The (100) surface of SnSe3 (#11) (11.2 Å film) was studied in DFT (PBEsol), where its surface energy equals 0.19 J/m².
A W atom occupying a Mn lattice site in B2 NiMn (#221) (12.5% W) was studied in hybrid DFT (HSE06), where its density of states within about 0.4 eV of the Fermi level equals 0.166 states/eV per atom, its spin polarisation near the Fermi level equals 95.70 %, its net spin moment of the cell equals 39 μB and its largest spin moment on one atom equals 4.161 μB.